Simulation summary

| compound | space group | system | functional | remark | result |
|---|---|---|---|---|---|
| amorphous indium gallium zinc oxide with an atomic ratio of In:Ga:Zn = 3:1:2 | - | O atom (bonded to 1 In and 2 Ga; to 2 In and 2 Ga without the defect; 3.03 Å from the defect) at an O vacancy (charge +2; the missing O was bonded to 1 In, 1 Ga and 1 Zn; nearest metals Zn at 1.8 Å, Ga at 2.0 Å, In at 2.6 Å, In at 3.3 Å and In at 3.4 Å) | r²SCAN | not checked against measurements; a learned potential made the glass; the structure isn't a minimum in HSE06; without the cell's charged background, about 0.2 eV higher per unit of positive charge; with the core hole its sign may differ | initial-state O 1s binding energy relative to the average for oxygen in the defect-free film 0.19 eV; defect-induced initial-state shift in the O 1s binding energy of the same atom -0.19 eV |
| initially bare Si0.5Ge0.5(100), with buckled dimers (p(2×2)), after adsorbing 13.1 O per nm² | - | reaction H2O(g) → O(surface) + H2(g), 1.23 nm² cell | r2SCAN+rVV10 | this method missed its lab check on metals; a rebuilt layer, which a real surface needn't reach; one random arrangement of the alloy | average ΔE of reaction over the coverage range from zero to the present coverage -1.72 eV |
| Cu | Fm-3m | platinum impurity atom on the (111) facet, unreconstructed vicinal (557), A-type steps, 12.4 Å terraces, Pt adatom attached to the step, one per 7.6 Å of step length | PBEsol | - | height relative to the unrelaxed step edge -0.09 Å; lateral offset from the unrelaxed step edge toward the lower terrace 2.06 Å; minimum Pt-Cu distance 2.46 Å |
| clean Pt(111) single-crystal surface | - | ordered monolayer of the sulfonic acid C6H6O3S (R-SO3H → RSO3* + ½ H2, R = phenyl), surface density 4.28 molecules per nm², 2 in each cell | optB88-vdW on rev-vdW-DF2 geometries | not checked against measurements; includes a rearrangement of the surface | per-molecule reaction energy ΔE_r (from the uncoated surface and gaseous reactant, ΔE_r < 0 favorable) -0.99 eV |
| amorphous indium gallium zinc oxide with an atomic ratio of In:Ga:Zn = 4:1:1 | - | In atom (bonded to 5 O; 3.53 Å from the defect) at an O vacancy holding one H (charge -1; as H on metal; the missing O was bonded to 1 In and 2 Ga; nearest metals Ga at 1.6 Å, In at 1.7 Å, Ga at 2.1 Å, In at 3.5 Å and In at 3.6 Å) | r²SCAN | not checked against measurements; a learned potential made the glass; it may ionize in a larger cell; metals trap two of the electrons, and in HSE06 such forms are almost never as stable as charge +1; without the cell's charged background, about 0.2 eV higher per unit of positive charge; with the core hole its sign may differ | initial-state In 1s binding energy relative to the average for indium in the defect-free film 0.17 eV; defect-induced initial-state shift in the In 1s binding energy of the same atom 0.00 eV |
| uncoated beta-Ga2O3(010) | - | ordered monolayer of the thiol C12H26S (R-SH → RS* + H*, R = dodecyl, H* on a surface anion), surface density 4.37 molecules per nm², 3 in each cell | rev-vdW-DF2 | this kind of calculation missed its lab check; such changes were mostly too negative; includes a rearrangement of the surface | work function change upon coating (vacuum level shift, no band bending) -2.12 eV |
| gas-phase ion-pair formation e⁻ + Te(NEtMe)2 → Te(NEtMe)⁻ + NEtMe⁺ (rearranged) + e⁻ | - | - | r2SCAN-D4//ωB97X-D3(BJ) | not checked against measurements | thermochemical threshold at 0 K 5.26 eV |
| gas-phase ligand exchange ScCp2Cl + Al(CH3)3 → Sc(CH3)Cp2 + Al(CH3)2Cl | - | - | ωB97M-V//ωB97X-D3(BJ) | not checked against measurements | 298 K reaction enthalpy 61.0 kJ/mol; Δ_rG(100 °C, 1 bar) 59.0 kJ/mol; Δ_rG(200 °C, 1 bar) 58.3 kJ/mol; Δ_rG(300 °C, 1 bar) 57.5 kJ/mol; Δ_rG(400 °C, 1 bar) 56.7 kJ/mol |